First-principles data

Formula & Case & Theory & Remark & Desorption energy of the gaseous product [eV] \\
\hline
unpassivated surface of amorphous Al$_{2}$O$_{3}$ & etch step *OH + *OH → *O + H2O(g) (H2O forming from OH and a neighbouring OH; once the site has reacted with 2 HCl), at a site with one O that starts bonded to H at 0.97, Al at 1.85, Al at 1.88 and Al at 2.40 Å, whose 0.97 Å bond breaks, 1.11 nm² cell & r2SCAN+rVV10 & not checked against measurements; includes a rearrangement after desorption; one patch of a glass that a learned potential made & 0.86 \\